[DD-r2SCAN] cubic diamond (C), Mg–vacancy pair, total magnetic moment 0 μB for q = 0 and 1 μB for q = -1, metastable configuration at q = -1 (remark: may be a broken-symmetry spin state): transition level above valence band (0/-1) = 2.52 eV, transition level below conduction band (0/-1) = 3.06 eV
[G0W0 from r2SCAN + r2SCAN relaxation energies] cubic ordered Ga0.875Al0.125As [F-43m], interstitial Ru, chemically ordered alloy (remark: a lower state may be missing; spin-orbit coupling matters here, and is left out; less sure for a partly filled d or f shell; a charge may not be stable; not converged with the cell's size; not checked against measurements): transition level above valence band (+2/+1) = 0.42 eV
[DD-RSH-CAM] orthorhombic C1 N4 Si2 [Aea2], Bi replacing Si (remark: spin-orbit coupling matters here, and is left out; the carriers may be the host's own; a charge may not be stable; this method missed its lab check): transition level above valence band (+1/0) = 1.72 eV, transition level below conduction band (+1/0) = 5.74 eV, transition level above valence band (-1/-2) = 6.11 eV, transition level below conduction band (-1/-2) = 1.35 eV, transition level above valence band (-2/-3) = 6.77 eV, transition level below conduction band (-2/-3) = 0.69 eV
[HSE06] wurtzite AlN, C replacing Al, spin magnetic moments of 1 and 0 μB in charge states 0 and -1, respectively: transition level above valence band (0/-1) = 4.02 eV, transition level below conduction band (0/-1) = 1.57 eV
[HSE06] luzonite Ga0.75Al0.25As, Ca replacing Ga, chemically ordered alloy (remark: not checked against measurements): transition level above valence band (0/-1) = 0.18 eV, transition level below conduction band (0/-1) = 1.50 eV
[r2SCAN] wurtzite GaN [P6_3mc], Fe replacing Ga neighboring a vacancy on the Ga sublattice, most stable configuration of each charge state (remark: the spin is unsure; not checked against measurements): transition level above valence band (0/-1) = 1.00 eV, pressure coefficient of the transition level's height above the valence band (0/-1) = -1 meV/GPa, pressure coefficient of the transition level's depth below the conduction band (0/-1) = 37 meV/GPa
[DD-r2SCAN] c-BN, Cr replacing B, spin magnetic moments of 4 and 5 μB in charge states -1 and -2, respectively: transition level above valence band (-1/-2) = 6.18 eV, transition level below conduction band (-1/-2) = 0.50 eV
[HISS] diamond cubic Si [Fd-3m], substitutional Se neighboring substitutional Sn, spin magnetic moments of 1 and 0 μB in charge states +1 and 0, respectively (remark: this method missed its lab check): transition level above valence band (+1/0) = 1.23 eV, transition level below conduction band (+1/0) = 0.19 eV
[DD-r2SCAN] monoclinic HfO2 [P2_1/c], interstitial Fe, spin magnetic moments of 2 and 1 μB in charge states 0 and -1, respectively: transition level above valence band (0/-1) = 5.78 eV, transition level below conduction band (0/-1) = 0.80 eV
[PBEsol on r2SCAN geometries] Ru_i in amorphous La2Hf2O7, averaged over the lowest-energy site in each cell (remark: not checked against measurements; a learned potential made the glass): transition level above valence band (+4/+2) = 1.18 eV, transition level above valence band (+2/+1) = 1.62 eV, transition level above valence band (+1/0) = 1.68 eV, transition level above valence band (0/-1) = 3.22 eV
[HSE06] hexagonal La2O3 [P-3m1], Mg replacing La (remark: r2SCAN misplaces the host's 4f levels; the host's gap may be too narrow; not checked against measurements): transition level above valence band (+2/+1) = 0.52 eV, transition level below conduction band (+2/+1) = 4.71 eV, transition level above valence band (+1/-1) = 1.33 eV, transition level below conduction band (+1/-1) = 3.91 eV
[HISS] α-quartz SiO2, F replacing O neighboring S replacing O, total magnetic moment 1 μB for q = 0 and 0 μB for q = -1, metastable configuration at q = -1 (remark: one charge is never the lowest (negative U); this method missed its lab check): transition level above valence band (0/-1) = 6.54 eV, transition level below conduction band (0/-1) = 2.43 eV
[r2SCAN] interstitial O in amorphous In-Zn oxide (In:Zn = 2:1), at a site where it rests at charge 0 as a peroxide ion, with O bonded to In at 2.11 Å, In at 2.23 Å, and O bonded to Zn at 1.97 Å, In at 2.20 Å (remark: a learned potential made the glass; not checked against measurements, and a related check on crystals missed; one site in one model; includes a lasting rearrangement of the glass): transition level above valence band (0/-2) = 0.30 eV
[HSE06] rhombohedral Bi2Se3 [R-3m], K replacing Bi (remark: spin-orbit coupling matters here, and is left out; this method missed its lab check): transition level above valence band (0/-2) = 0.22 eV, transition level below conduction band (0/-2) = 0.61 eV
[r2SCAN+rVV10 with HSE06 band edges + a hydrogenic model with r2SCAN's band mass] 2H-MoTe2, interstitial Li (remark: a lower state may be missing): transition level above valence band (+1/0) = 1.16 eV, transition level below conduction band (+1/0) = 0.03 eV
[HSE06] substrate-free 1L-SnO with one adsorbed O atom (remark: at one charge the adatom has sunk in, nearly as a split interstitial; one charge is never the lowest in HSE06 (negative U); such values missed their lab check): transition level above valence band (-1/-2) = 2.33 eV, transition level below conduction band (-1/-2) = 1.66 eV, transition level relative to the vacuum level (-1/-2) = -3.77 eV